DFT results

[r2SCAN+rVV10] amorphous SiO2 with 4.1 OH/nm², band of the C-C stretch of CH2 bonded to C and Si (mixed with the C-C stretch of CH3 bonded to C; rock of CH3 bonded to C; one mode per cell) at the reacting site after the step O-H* + O-Si(nPr)Cl2* → (O)2Si(nPr)Cl* + HCl (earlier: Si(nPr)Cl3 binds at O-H and loses Cl as HCl), 1.5 nm² cell (remark: one small patch, and a learned potential made the glass; the product may have lower forms): ⟨d⟩ of the stretching bonds = 1.535 Å, k∥ (Cartesian, interatomic, along the bond) = 16.4 eV/Å², contribution of the assigned motion to the band = 31 %